Calculated properties

Q: What does SCAN give for neutral antisite aluminum on the silicon sublattice (AlSi) in RuRhAlSi (ruthenium rhodium aluminum silicide) [F-43m, #216] (32-atom cell, from the pure elements) (remark: doubtful: it includes the strain energy of another functional's geometry)?
A: The E_f is -1.5 eV.

Task: estimate the HSE06 hybrid DFT result for neutral antisite tin on the magnesium sublattice (SnMg) in Mg-Ru-Rh-Sn compound Mg3RuRh2Sn3 [P-62m, #189] (27-atom cell, from the pure elements) (remark: doubtful: it includes the strain energy of another functional's geometry).
Answer: E_f 0.2 eV

Q: What does OFR2 give for a neutral Au vacancy (site 3 of 3) in PtAu3 [Pmm2] (32-atom cell, Pt-rich) (remark: doubtful: it includes the strain energy of another functional's geometry)?
A: The E_f is 0.9 eV.

Task: estimate the r2SCAN meta-GGA result for a neutral barium vacancy (VBa) (site 1 of 2) in Ba3Sc2HfO9 (barium scandium hafnium oxide) [P-3m1, #164] (30-atom cell, from the pure elements).
Answer: E_f 10.3 eV

Task: estimate the TPSS result for neutral antisite phosphorus on the aluminum sublattice (PAl) (site 1 of 6) in Al6AsP3Sb2 [P3m1, #156] (48-atom cell, from the pure elements) (remark: doubtful: it includes the strain energy of another functional's geometry).
Answer: E_f 1.3 eV

Q: What does r2SCAN meta-GGA give for a neutral Cu-on-Pt antisite (5-fold site) in Y2Pt3CuGa4 [P-4m2] (30-atom cell, from the pure elements)?
A: The E_f is 1.5 eV.

Task: estimate the DFT (PBEsol) result for a neutral gallium vacancy (VGa) (5-fold site) in Sr-Zn-Ga compound Sr3Zn8Ga3 [P-1, #2] (28-atom cell, from the pure elements).
Answer: E_f 1.2 eV

Task: estimate the HSE06 hybrid DFT result for a neutral W vacancy (site 2 of 2) in hP16-WB3 [P63/mmc] (48-atom cell, B-rich) (remark: doubtful: it includes the strain energy of another functional's geometry).
Answer: E_f 4.3 eV

Q: What does DFT (PBEsol) give for neutral interstitial copper (Cu_{i}) in Ca2LiNTe [P4/mmm, #123] (30-atom cell, from the pure elements)?
A: The E_f is 2.2 eV.

Task: estimate the HSE06 hybrid DFT result for a neutral manganese vacancy (VMn) in melilite-type MnO7Si2Sr2 (48-atom cell, from the pure elements).
Answer: E_f 5.7 eV

Q: What does DFT (PBEsol) give for neutral antisite scandium on the aluminum sublattice (ScAl) in Sc-Fe-Al compound ScFe2Al4 [I4/mmm, #139] (28-atom cell, from the pure elements)?
A: The E_f is 1.0 eV.

Q: What does GAM give for neutral antisite silver on the gallium sublattice (AgGa) (5-fold site) in Sr-Ag-Zn-Ga compound Sr2AgZn4Ga3 [P-4m2, #115] (30-atom cell, from the pure elements) (remark: doubtful: it includes the strain energy of another functional's geometry)?
A: The E_f is 0.4 eV.